Computed values

crystal, space group, case, functional, remark, isotropic ²⁷Al hyperfine coupling a [MHz], axial ²⁷Al hyperfine coupling b (A∥ = a + 2b) [MHz]
AlN, -, "Mg–vacancy defect pair (MgAl–VAl), charge 0, spin 1, about Cs symmetry, nucleus: Al with 4 N at 1.83 to 1.89 Å, 1.89 Å from the atom with the most spin, mean of 2 alike", DD-PBE0 on HSE06 geometries, the ground state is unsure; may be spin-contaminated; the isotropic part lacks core polarization, -13.7, 0.64
sapphire (Al2O3), -, "C–F defect pair (CO–FO), charge 0, spin 1/2, about C1 symmetry, nucleus: Al with 4 O at 1.82 to 2.08 Å and 1 C at 1.97 Å, 1.97 Å from the atom with the most spin", DFT-HSE06, the isotropic part lacks core polarization, 70.5, 8.91
o-HfO2, Pca2_1, "Al–Al defect pair (AlHf–AlHf), charge -1, spin 1/2, about C1 symmetry, nucleus: Al with 5 O at 1.87 to 2.18 Å, part of the defect, 2.73 Å from the atom with the most spin", DFT-HSE06, this charge is never the stable one; the electron may be partly the host's own; the isotropic part lacks core polarization, -4.70, 0.59